Calculated properties

Within RPA@r2SCAN, CaCuO2 (P4/mmm) is found to have a formation energy of -1.95 eV per atom.
Fe13Ge3 (Pm-3m) (+3% uniaxial strain along [111], other dimensions held) was studied in DFT-PBEsol, where its mean distance to the nearest neighbour equals 2.435 Å, its shortest distance from Fe to its first shell of neighbours equals 2.420 Å and its longest distance from Fe to its first shell of neighbours equals 2.530 Å.